Computed values

[PBEsol] ordered Hf0.5Zr0.5O2 (P-4m2, no. 115), +0.8% uniaxial strain along [001]: strain averaged over the two transverse directions = -0.086 %
[PBE] La2Zn17 (R-3m, no. 166), +1.5% uniaxial strain along [1-100]: strain averaged over the two transverse directions = -0.322 %
[PBEsol] IK10N3 (P-6m2, no. 187), +1.2% uniaxial strain along [0001]: strain averaged over the two transverse directions = -0.173 %
[PBEsol] B2NP (R3m, no. 160), +2.4% uniaxial strain along [0001]: strain averaged over the two transverse directions = -0.357 %
[PBE] hexagonal La2O3, +1% uniaxial strain along [1-100]: strain averaged over the two transverse directions = -0.415 %
[PBE] Hf2N (P42/mnm, no. 136), +3% uniaxial strain along [001]: strain averaged over the two transverse directions = -0.649 %
[PBEsol] AgCl2Li (R-3m, no. 166), -1% uniaxial strain along [0001]: strain averaged over the two transverse directions = 0.422 %
[PBEsol] Ge2PbSi (R3m, no. 160), -3% uniaxial strain along [1-100]: strain averaged over the two transverse directions = 0.846 %